formula & symmetry & system & method & result \\
\hline
ordered Sn$_{0.75}$Ge$_{0.25}$ & C2/c & -3.6% biaxial strain in the (001) plane & PBEsol & density of states within about 0.2 eV of the Fermi energy 0.503 states/eV per atom; mean in-plane stress σ$_∥$ (positive = tensile) -3.463 GPa \\
N$_5$Nb$_2$Ti$_3$ & Immm & -1% biaxial strain in the (001) plane & r²SCAN & density of states within about 0.2 eV of the Fermi energy 0.430 states/eV per atom; mean in-plane stress σ$_∥$ (positive = tensile) -5.338 GPa \\
NbSi$_4$Ti$_3$ & Pmmm & - & PBEsol & density of states within about 0.2 eV of the Fermi energy 0.580 states/eV per atom \\
NiPd$_4$PtSi$_3$ & Pm & - & RPBE & density of states within about 0.2 eV of the Fermi energy 0.262 states/eV per atom \\